Computed values

According to PBE, ordered Sn0.25Si0.75C (space group #215) (-0.5% equibiaxial strain in (111)) has a calculated electronic band gap of 1.72 eV.
At the HSE06@PBE level, BePb2S2Se (space group #156) shows a calculated electronic band gap of 1.20 eV.
At the PBEsol level, YScInN3 (space group #12) shows a calculated electronic band gap of 1.16 eV.
At the PBEsol level, OsCo (space group #221) (lattice parameters set to FeCo values) shows a calculated electronic band gap of 0.00 eV.
At the LDA level, HfMo3N4 (space group #164) (-4.5% equibiaxial strain in (0001)) shows a calculated electronic band gap of 0.00 eV.
According to r2SCAN, VHf2NbO8 (space group #82) has a calculated electronic band gap of 0.88 eV.
According to PBEsol, Pr2PdO4 (space group I4/mmm) (on the lattice of Pr2CuO4) has a calculated electronic band gap of 0.00 eV.
According to HSE06@PBE, wurtzite AlP (space group #186) has a calculated electronic band gap of 2.67 eV. Measurements on AlP (phase not stated) find a band gap of 2.45 eV (approximate).
At the LDA level, ordered Si0.5Ge0.5 (space group #25) (+3% equibiaxial strain in (001)) (remark: doubtful: the gap is so narrow that the bands may be crossed or inverted) shows a calculated electronic band gap of 0.02 eV. Experiment gives Si0.5Ge0.5 (alloy, amorphous) an optical gap of 1.45 eV (film, hydrogenated a-Si,Ge:H, about 50 at.% Ge, glow discharge, Tauc plot).
At the PBE level, TiMoTe4 (space group #187) shows a calculated electronic band gap of 0.00 eV.
According to HSE06, Sn (space group #227) (P = 8 GPa) has a calculated electronic band gap of 0.72 eV. Experimentally, Sn (α, Fd-3m) at ambient pressure has a band gap of 0.0 eV (300 K).
At the LAK level, MnZnS2 (space group #8) (+1.5% equibiaxial strain in (001)) shows a calculated electronic band gap of 2.58 eV.
At the r2SCAN level, AuGaC2O6 (space group #148) shows a calculated electronic band gap of 1.81 eV.
According to GLLB-SC, ε-GaTe has a calculated electronic band gap of 0.53 eV. When GaTe (layered, C2/m) is measured, the band gap is 1.8 eV (0 K).
At the MS2 level, cubic perovskite PbZrO3 shows a calculated electronic band gap of 2.40 eV.
At the PBE level, Pt7NiGe3Si5 (space group #6) (+1.2% equibiaxial strain in (001)) shows a calculated electronic band gap of 0.00 eV.
At the GW (G0W0@LDA) level, InAlSb2 (space group P-4m2) (+2.4% uniaxial strain along [001]) shows a calculated electronic band gap of 0.93 eV.
At the HSE06@PBE level, tetragonal perovskite KNbO3 (under uniaxial strain of +2% in the [100] direction, other dimensions fixed) shows a calculated electronic band gap of 3.42 eV.
At the WC level, ordered W0.5Mo0.5N (space group #164) (+3% equibiaxial strain in (0001)) shows a calculated electronic band gap of 0.00 eV.
According to LDA, CoB (space group Pnma) (-2.25% biaxial strain in the (001) plane) has a calculated electronic band gap of 0.00 eV. Experimentally, unstrained CoB (Pnma) has a band gap of 0 eV (a metal, no gap).
According to r2SCAN, Pd2InBi (space group Pmn21) (on the lattice of Pd2InSb) has a calculated electronic band gap of 0.00 eV.
According to HSE06@PBE, GaP (space group #166) (+1% equibiaxial strain in (11-20)) has a calculated electronic band gap of 1.32 eV. Experiment gives unstrained GaP (zincblende, F-43m) a band gap of 2.25 eV (indirect).
At the HSEsol level, Pb2Cd2SnTe5 (space group #160) (remark: doubtful: so small a gap may close between the k-points) shows a calculated electronic band gap of 0.05 eV.
According to PBE, NbTi5O12 (space group C2/m) (-1.6% biaxial strain in the (001) plane) has a calculated electronic band gap of 0.00 eV.